First-principles data

With dielectric-dependent r2SCAN hybrid on r2SCAN geometries, we obtain for substitutional Co on the Si site at the interstitial-type Frank partial dislocation in cubic silicon (Si) (Fd-3m) (Burgers vector 1/3⟨111⟩, line along ⟨110⟩, fault plane (111), core structure: 5/7 ring, with every atom fourfold, one defect per 15.4 Å of line) (remark: the same calculation in r2SCAN missed its lab check) a binding energy to the dislocation (positive = attractive) for a mid-gap Fermi level, charge state 0 at the core and -1 in the bulk of 1.47 eV.